According to HSE06, ZrW2N4 (Pbcn) has a calculated band-gap energy of 1.23 eV.
According to r2SCAN+rVV10, a Cd<sub>6</sub>InSb<sub>4</sub>I<sub>3</sub>(21-34) slab (R3, #146) has a surface energy σ of 0.37 J m-2.
At the r2SCAN+U level, Cs4Fe2Ga3Cr3O16 (P-4) shows a volume of 19.4 Å³/atom.
At the r2SCAN+U level, 2H delafossite copper(I) chromite shows an average linear thermal expansion coefficient at 300 K from r2SCAN+U in the full quasi-harmonic approximation of 5.0 ppm/K, a proportion of the positive part of the thermal expansion coefficient α at 300 K cancelled by phonons with Grüneisen parameter γ < 0, from r2SCAN with a Hubbard U correction of 5 %, a r2SCAN+U minimum linear CTE over all directions at 300 K of 0.6 ppm/K and a highest linear CTE in any direction (r2SCAN+U, 300 K) of 7.0 ppm/K.
At the r²SCAN level, Y<sub>2</sub>Ge<sub>3</sub> (Fmmm, #69) shows a magnetization M of 0.00 μB per atom.
According to r2SCAN+rVV10, CsCuAl<sub>2</sub>Te<sub>4</sub> (Ama2, #40) has a pressure dependence of the mean index of refraction d⟨n⟩/dP of 65.79 10⁻³ per GPa, a max. stress optical coefficient (SOC) of 33.2 per TPa, a maximum acousto-optical figure of merit n⁶p²/(ρv³) for longitudinal sound waves of 177.50 10⁻¹⁵ s³/kg and a max. Brillouin FOM (n⁷p²/ρv) of 1673.9 10⁻⁹ m² s/kg.
According to r2SCAN+rVV10, LaMg<sub>2</sub>Bi<sub>2</sub> (P-3m1, #164) has a density of 6.60 g/cm3, a formation energy with respect to competing phases of 43 meV per atom, a crystal binding energy relative to isolated atoms of 3.23 eV atom⁻¹ and a Fermi-level density of states of 0.50 per eV per atom.
According to r²SCAN, LiCuMn<sub>7</sub>Te<sub>12</sub> (P-3m1, #164) has an elastic shear modulus of 14 GPa and a Young's modulus of 37 GPa.
According to Boltzmann equation in r2SCAN, CuAu-ordered Ga<sub>0.5</sub>Al<sub>0.5</sub>N (P-4m2, #115) (temperature: 300, grain: 20) has an orientation-averaged phonon thermal conductivity at 300 K from r²SCAN Boltzmann transport calculations of 145.13 W/m-K, a lowest principal lattice thermal conductivity at 300 K from the phonon Boltzmann equation with r2SCAN force constants of 118.52 W/m-K, a κ<sub>L</sub>,max/κ<sub>L</sub>,min at 300 K (r2SCAN, BTE) of 1.34, an average relative linewidth ⟨Γ/ω⟩ at 300 K from the r2SCAN phonon Boltzmann equation of 0.33 %, a coherence fraction κ<sub>C</sub>/(κ<sub>P</sub> + κ<sub>C</sub>) at 300 K from r2SCAN BTE calculations of 0.04 % and a r²SCAN κ<sub>l</sub>,avg at T = 300 K and grain size d = 20 nm of 18.2 W/m-K.
According to r²SCAN, Ba<sub>2</sub>YAg<sub>5</sub>S<sub>6</sub> (C2/m, #12) has a density of 5.58 g/cm3, a formation energy with respect to competing phases of -11 meV per atom and a crystal binding energy relative to isolated atoms of 4.11 eV atom⁻¹.
At the r2SCAN+U level, Cu2Ta4O11 (P21/c) shows a B<sub>0</sub> of 187 GPa.
According to r²SCAN, ZnGaGeN<sub>3</sub> (Cm, #8) has an optical dielectric constant calculated with r2SCAN of 5.66.
According to HSEsol, CsCuZnTiSe<sub>4</sub> (Pc, #7) (remark: without LO-TO splitting) has a highest phonon wavenumber at q = 0 (without LO–TO splitting) of 366 cm⁻¹.
According to r²SCAN, the (211) surface of Sr4Ga10Ge13 (I-43m) has a surface energy σ of 0.81 J m-2.
According to PBEsol, a Po<sub>2</sub>Te<sub>3</sub>(11-20) slab (P3<sub>1</sub>21, #152) has a surface energy σ of 0.28 J m-2.
At the r²SCAN level, a TlScSe<sub>2</sub>(0001) slab (P6<sub>3</sub>/mmc, #194) (remark: may be polar) shows a surface energy σ of 0.70 J m-2.
At the HSE06 level, AgPa<sub>3</sub>N<sub>4</sub>S<sub>2</sub> (P-3m1, #164) (remark: without LO-TO splitting) shows a highest phonon wavenumber at q = 0 (without LO–TO splitting) of 721 cm⁻¹.
According to HSE06, on the structure from r2SCAN+U, FeAl<sub>2</sub>V<sub>3</sub>O<sub>12</sub> (C2/m, #12) has a high-frequency dielectric constant of 4.73.
At the r²SCAN level, Ti<sub>6</sub>ReN<sub>4</sub> (I4/mmm, #139) shows a phonon-limited resistivity at 300 K along the most conductive direction (r2SCAN) of 23.14 uOhm cm, a r2SCAN electrical resistivity anisotropy ratio (max/min) of 3.58, a phonon contribution to the resistivity at 77 K (Ziman formula, r2SCAN meta-GGA) of 2.29 uOhm cm, a temperature coefficient of the phonon-limited resistivity at 300 K in r2SCAN of 0.435 % per K, a r2SCAN Drude scattering time τ at 300 K of 8.4 fs and a r2SCAN plasma frequency of 4.37 eV.
According to r²SCAN, Ba<sub>4</sub>YBi<sub>2</sub>TaO<sub>12</sub> (R3, #146) has a magnetization M of 0.00 μB per atom.
According to r2SCAN+U, molybdenum(V) oxide (C2/c, #15) has a density of 5.55 g/cm3 and a formation energy with respect to competing phases of 50 meV per atom.
According to r²SCAN, Ba<sub>6</sub>PtGeP (C2, #5) (remark: the magnetic order is undecided) has a magnetization M of 0.10 μB per atom.
According to r2SCAN+rVV10, PdSnS<sub>4</sub> (R-3m, #166) has a density of 4.66 g/cm3, a formation energy with respect to competing phases of 61 meV per atom and a crystal binding energy relative to isolated atoms of 3.74 eV atom⁻¹.
At the r²SCAN level, ScTi3Mo3 (R-3) shows a transport spin polarization (negative if minority spins dominate) of 0.00 %, a lowest plasma frequency ω<sub>p</sub> along any direction of 2.84 eV, a maximum directional plasma frequency ω<sub>p</sub>,max of 3.02 eV, a ρ<sub>0λ</sub> of 14.9 10⁻¹⁶ Ω m², a resistivity–mean free path product along the most favorable axis of 14.4 10⁻¹⁶ Ω m² and a (ρλ)_max (worst axis) of 15.9 10⁻¹⁶ Ω m².